Calculated properties

InCuSeS [I2₁2₁2₁] was studied in DFT (r2SCAN), where its electronic permittivity by r2SCAN equals 10.74.
Within DFT (r2SCAN), Sc5Se4S [R-3m] is found to have a shear modulus of 47 GPa and a Young's modulus of 121 GPa.
Mg2CdO3 [P-3m1] was studied in r²SCAN for the defects, against the other code's G0W0 band edges, where its p-type doping limit above G0W0's valence-band top equals 1.12 eV and its n-type doping limit below G0W0's conduction-band bottom equals 0.59 eV.
Within r²SCAN+rVV10, ZnHg₂Se₃ [Cc] is found to have a formation energy of -0.4 eV per atom.